{"compound": "GaAl4P2As3", "space_group": "R3m", "system": "(11-20) surface, 7.9 Å film", "method": "PBEsol", "γ_surf [J m-2]": 0.83}